| Crystal | Space group | Case | Theory | Result |
|---|---|---|---|---|
| tetragonal CaW₂Al₄ | I4/mmm | - | r²SCAN | W 5d electron count per atom (filled states) 5.2; tungsten 5d band centre (filled states only, Fermi level at zero) -2.27 eV; Al 3p electron count per atom (filled states) 2.4; aluminum 3p band centre (filled states only, Fermi level at zero) -3.20 eV |
| orthorhombic CsLiTiS₃ | Cmcm | - | r²SCAN | absolute value of the nuclear quadrupole coupling constant of lithium 0.046 MHz; highest nuclear quadrupole resonance frequency of lithium 0.024 MHz; titanium electric field gradient (Vzz) 0.94 ×10²¹ V/m²; Ti-site field-gradient asymmetry parameter 0.62; absolute value of the nuclear quadrupole coupling constant of titanium 5.63 MHz; highest nuclear quadrupole resonance frequency of titanium 1.16 MHz |
| HoWB4 | Pbam | - | r²SCAN | Bader volume averaged over Ho sites 13.4 Å^3; Bader volume averaged over W sites 13.6 Å^3; Bader volume averaged over B sites 9.0 Å^3 |
| trigonal TlCdSbCl₆ | P312 | - | HSE06 | calculated smallest valence-to-conduction band separation at the same k-point 3.90 eV; calculated band gap in the presence of spin-orbit coupling 3.50 eV; calculated spin-orbit-corrected direct band-gap energy 3.75 eV |
| orthorhombic LaCuZn₂ | Cmcm | - | r²SCAN | lanthanum electric field gradient (Vzz) -9.08 ×10²¹ V/m²; La-site field-gradient asymmetry parameter 0.53; absolute value of the nuclear quadrupole coupling constant of lanthanum 45.2 MHz; highest nuclear quadrupole resonance frequency of lanthanum 9.41 MHz; copper electric field gradient (Vzz) 7.96 ×10²¹ V/m²; Cu-site field-gradient asymmetry parameter 0.12 |
| monoclinic RbKRu₂S₄ | C2 | - | r2SCAN+rVV10 | ΔE_hull 122 meV per atom; energy of cohesion 4.20 eV/atom; ρ 3.84 g/cc |
| monoclinic Au₅Sn₂Ge₂ | C2/m | 119Sn Mössbauer spectrum | r²SCAN | isomeric shift of Sn referred to CaSnO₃ or SnO₂ 2.52 mm/s; quadrupolar splitting for Sn 0.55 mm/s; tin electric field gradient (Vzz) -5.88 ×10²¹ V/m²; Sn-site field-gradient asymmetry parameter 0.92 |
| Zr2Fe2GeSiC | Cm | - | r²SCAN | germanium electric field gradient (Vzz) 5.65 ×10²¹ V/m²; Ge-site field-gradient asymmetry parameter 0.31; absolute value of the nuclear quadrupole coupling constant of germanium 26.8 MHz; highest nuclear quadrupole resonance frequency of germanium 4.43 MHz; silicon electric field gradient (Vzz) 2.85 ×10²¹ V/m²; Si-site field-gradient asymmetry parameter 0.16 |